{"formula": "Cu2GaSe2S", "sg": "Cc", "case": "(110) surface, ending in Cu over S and, on the other side, ending in Se over Cu", "xc": "r2SCAN", "γ_avg [J m⁻²]": 0.50, "azimuthally averaged mean surface stress (tensile > 0) [N/m]": 0.0}
{"formula": "Au4In", "sg": "C2/m", "case": "(001) surface, ending in In over Au and, on the other side, ending in Au over Au and Au", "xc": "r2SCAN", "γ_avg [J m⁻²]": 0.94, "azimuthally averaged mean surface stress (tensile > 0) [N/m]": 1.3}
{"formula": "Heusler AlNbRu2 (100)", "case": "terminated by 2 Ru over NbAl and, on the other side, terminated by NbAl over 2 Ru", "xc": "r2SCAN", "γ_avg [J m⁻²]": 3.30, "azimuthally averaged mean surface stress (tensile > 0) [N/m]": 3.4}
{"formula": "TaNb2B4", "sg": "Immm", "case": "(011) surface, ending in B over B and B and, on the other side, ending in Nb over Ta", "xc": "r2SCAN", "γ_avg [J m⁻²]": 3.67, "azimuthally averaged mean surface stress (tensile > 0) [N/m]": 2.7}